First-principles data

When the (11-20) surface of Ag2Cu4Al [R3m] (6.8 Å film) is calculated with r2SCAN (remark: doubtful), the average DOS within approximately ±0.2 eV of the Fermi level is 0.185 states/eV per atom.
When the (11-20) face of La2SbSe [#166] (slab thickness = 4.4 Å) is calculated with HSE06 (remark: doubtful), the average DOS within approximately ±0.2 eV of the Fermi level is 0.582 states/eV per atom.
We ran PBEsol on the (11-20) surface of TiNb3CN3 [R3m] (4.6 Å film) and found that its average DOS within approximately ±0.2 eV of the Fermi level is 0.599 states/eV per atom.
When a (100) film of Ta4Co5 (about 12 Å thick ({110} on the underlying cubic axes), with Ru for the outermost Co) is calculated with PBEsol, the average DOS within approximately ±0.2 eV of the Fermi level is 0.883 states/eV per atom.
We ran PBEsol on SrRu2SiP [#107] and found that its average DOS within approximately ±0.2 eV of the Fermi level is 0.449 states/eV per atom, its GH is 75.98 GPa, its Young's modulus (Voigt–Reuss–Hill average) is 180.0 GPa, its elastic stiffness constant C11 is 248.7 GPa, its elastic stiffness constant C12 is 98.22 GPa and its elastic stiffness constant C13 is 47.41 GPa.
When the (001) face of Ti3V2N4 [#12] (slab thickness = 12.4 Å) is calculated with PBEsol, the average DOS within approximately ±0.2 eV of the Fermi level is 0.621 states/eV per atom.
We ran PBEsol on the (101) face of CaCo2Sn2 [#139] (slab thickness = 11.7 Å) and found that its average DOS within approximately ±0.2 eV of the Fermi level is 0.923 states/eV per atom.
When a (101) slab of RhAuIn4 (around 7 Å thick, {111} surface in the parent cubic setting, substitutional Tl on the outermost In sites) is calculated with LDA (remark: doubtful), the average DOS within approximately ±0.2 eV of the Fermi level is 0.539 states/eV per atom.
We ran r2SCAN on the (010) surface of Au2Cu [Pnma] (4.0 Å film) (remark: doubtful) and found that its average DOS within approximately ±0.2 eV of the Fermi level is 0.289 states/eV per atom.
When the (100) surface of Co5Cu2 [Immm] (6.2 Å film) is calculated with PBEsol, the average DOS within approximately ±0.2 eV of the Fermi level is 1.097 states/eV per atom and the largest local spin magnetic moment μ_spin is 1.907 μB.
When the (10-11) face of Pt2PdIn4 [#166] (slab thickness = 3.6 Å) is calculated with LDA (remark: doubtful: the k-mesh, or the interpolation on it, may be too coarse), the average DOS within approximately ±0.2 eV of the Fermi level is 0.442 states/eV per atom.
We ran mTASK on the (100) face of SrMg2Ag4 [#139] (slab thickness = 14.3 Å) and found that its average DOS within approximately ±0.2 eV of the Fermi level is 0.359 states/eV per atom.
We ran AM05 on the (100) face of FePt2Ni [#119] (slab thickness = 7.4 Å) and found that its average DOS within approximately ±0.2 eV of the Fermi level is 1.140 states/eV per atom, its spin polarization around the Fermi energy is -48.30 % and its largest local spin magnetic moment μ_spin is 3.211 μB.
We ran PBEsol on the (100) face of IrPd2Zn5 [#139] (slab thickness = 5.8 Å) (remark: doubtful) and found that its average DOS within approximately ±0.2 eV of the Fermi level is 0.346 states/eV per atom.
We ran HSEsol on the (010) face of Ti2Al [#62] (slab thickness = 9.0 Å) and found that its average DOS within approximately ±0.2 eV of the Fermi level is 0.730 states/eV per atom.
When the (100) face of YTaGe [#129] (slab thickness = 8.0 Å) is calculated with LDA, the average DOS within approximately ±0.2 eV of the Fermi level is 0.885 states/eV per atom.
We ran HSE06 on the (100) face of Ta2Co [#140] (slab thickness = 9.1 Å) and found that its average DOS within approximately ±0.2 eV of the Fermi level is 0.714 states/eV per atom.
We ran PBEsol on the (110) face of NiCuAl2 [#123] (slab thickness = 4.1 Å) and found that its average DOS within approximately ±0.2 eV of the Fermi level is 0.339 states/eV per atom.
When the (100) face of Ta2NbW5 [#139] (slab thickness = 11.3 Å) is calculated with r2SCAN (remark: doubtful), the average DOS within approximately ±0.2 eV of the Fermi level is 0.612 states/eV per atom.
When the (100) face of HfFe4Ge2 [#136] (slab thickness = 3.5 Å) is calculated with r2SCAN+rVV10, the average DOS within approximately ±0.2 eV of the Fermi level is 0.778 states/eV per atom, the spin polarization around the Fermi energy is -12.44 % and the largest local spin magnetic moment μ_spin is 2.994 μB.
When the (100) face of YRu2Ge2 [#139] (slab thickness = 6.3 Å) is calculated with HSE06, the average DOS within approximately ±0.2 eV of the Fermi level is 0.431 states/eV per atom.
We ran HSE06 on a (10-11) film of FeSn (about 8 Å thick) and found that its average DOS within approximately ±0.2 eV of the Fermi level is 0.284 states/eV per atom, its spin polarization around the Fermi energy is 15.70 % and its largest local spin magnetic moment μ_spin is 2.981 μB.
When a (001) slab of ScPdGa (thickness ~8 Å, Si replacing the outermost Ga atoms) is calculated with r2SCAN, the average DOS within approximately ±0.2 eV of the Fermi level is 0.494 states/eV per atom.
When the (11-20) face of WTiSi2C4 [#156] (slab thickness = 4.7 Å) is calculated with HSE12s, the average DOS within approximately ±0.2 eV of the Fermi level is 0.106 states/eV per atom.
When the (10-10) face of Ti3Co2Al3 [#189] (slab thickness = 17.4 Å) is calculated with HSE06, the average DOS within approximately ±0.2 eV of the Fermi level is 0.436 states/eV per atom.
We ran PBEsol on the (100) face of SrAg2Bi2 [#129] (slab thickness = 7.1 Å) and found that its average DOS within approximately ±0.2 eV of the Fermi level is 0.446 states/eV per atom.
We ran PBEsol on the (100) surface of Fe4CoPt3 [I4/mmm] (7.5 Å film) and found that its average DOS within approximately ±0.2 eV of the Fermi level is 1.001 states/eV per atom, its spin polarization around the Fermi energy is -55.12 % and its largest local spin magnetic moment μ_spin is 3.079 μB.
We ran rVV10 on TaWS3Se [#6] and found that its average DOS within approximately ±0.2 eV of the Fermi level is 0.416 states/eV per atom, its GH is 32.81 GPa, its Young's modulus (Voigt–Reuss–Hill average) is 82.11 GPa and its Poisson's ratio (Voigt–Reuss–Hill average) is 0.251.
We ran optB88-vdW on the (010) face of Mo2C [#58] (slab thickness = 7.8 Å) and found that its average DOS within approximately ±0.2 eV of the Fermi level is 0.824 states/eV per atom.
We ran mTASK on a (100) slab of PtTe5 (ca. 10 Å thick) and found that its average DOS within approximately ±0.2 eV of the Fermi level is 0.529 states/eV per atom.
When the (100) face of Cu2ZnAl2 [#59] (slab thickness = 4.1 Å) is calculated with r2SCAN+rVV10 (remark: doubtful), the average DOS within approximately ±0.2 eV of the Fermi level is 0.431 states/eV per atom.
We ran MS-B86bl on a (110) slab of CaMgAuIn (thickness ≈ 12 Å, indices referred to the ordered cell) and found that its average DOS within approximately ±0.2 eV of the Fermi level is 0.534 states/eV per atom.